Computed values

| compound | theory | remark | result |
|---|---|---|---|
| one Zr atom on free-standing monolayer 1T-TiS2 with two S vacancies, one in each face and as close as they can be | RPBE on r2SCAN+rVV10 geometries | not checked against measurements; the empty opening is metastable; a trap on the path costs more to leave | E_b for penetration through the sheet, from the landing site 0.85 eV |
| single Sr adatom on freestanding 1H-MoS2 monolayer with a vertical O_S + O_S substitutional pair | rev-vdW-DF2 on r2SCAN+rVV10 geometries | not checked against measurements; may not be converged; assumes that the spin changes freely | E_b for penetration through the sheet, from the landing site 6.96 eV |
| one In atom on free-standing monolayer 1H-MoS2 with two S vacancies, one in each face and as close as they can be, at 2% biaxial tension | RPBE on r2SCAN+rVV10 geometries | not checked against measurements | E_b for penetration through the sheet, from the landing site 3.26 eV |
| Se (one atom) on suspended graphene with a 21.8° tilt boundary of pentagons and heptagons | HSE06-D3(BJ) on r2SCAN+rVV10 geometries | r2SCAN+rVV10 missed the one such barrier measured; bonds of the sheet break open; the atom probably desorbs more easily than it passes; partly strain, at r2SCAN+rVV10's lattice constant | ΔE‡ for passage through the sheet (from the landing site) 7.25 eV |
| one Zn atom on a free-standing 1H-MoTe2 monolayer with a top-bottom Te vacancy pair at the closest possible separation | rev-vdW-DF2 on r2SCAN+rVV10 geometries | not checked against measurements; the path didn't fully converge; may not be converged; a trap on the path costs more to leave; assumes that the spin changes freely; leaving the opening costs more | E_b for penetration through the sheet, from the landing site 0.66 eV |
| Au adatom on free-standing 1H-phase MoS2 monolayer under 6% biaxial tension with a top-face and a bottom-face S vacancy placed as close as possible | r2SCAN+rVV10 | not checked against measurements; leaving the opening costs more | E_b for penetration through the sheet, from the landing site 0.10 eV |
| one Pb atom on free-standing monolayer 1H-NbS2 with two S vacancies, one in each face and as close as they can be | RPBE on rev-vdW-DF2 geometries | not checked against measurements | E_b for penetration through the sheet, from the landing site 2.56 eV |
| one Sn atom on unsupported 1T-PtSe2 monolayer with one missing Pt atom | HSE06+rVV10 on r2SCAN+rVV10 geometries | not checked against measurements; may not be converged; the atom pulls one of the sheet's from its place; a trap on the path costs more to leave; from below, a trap on the path costs more to leave; assumes that the spin changes freely; leaving the opening costs more | through-sheet diffusion barrier from above, starting at the landing site 1.12 eV; energy barrier for penetration through the sheet from below, measured from the landing site 1.13 eV |